Computed values

formula	space group	system	functional	result
Cd2AgGaTe4	I-42m	-	Hartree-Fock	theoretical electronic band gap 7.05 eV
HfSn2S5Se	Cm	-4.5% uniaxial strain along [001]	r²SCAN+D3(BJ)	unit-cell parameter a 13.89 Å; lattice constant b 3.680 Å; unit-cell parameter c 8.408 Å; mass per unit volume 5.218 g/cm3; mean NN distance 2.556 Å; minimum distance from S to its nearest neighbors 2.526 Å
trigonal AlGa3P2As2	P3m1	-	OFR2	average volume per atom 21.3 Å3/atom
trigonal dititanium carbide	P-31m	-	rSCAN	density of states N(E) averaged over approximately E_F ± 0.2 eV 0.985 states/eV per atom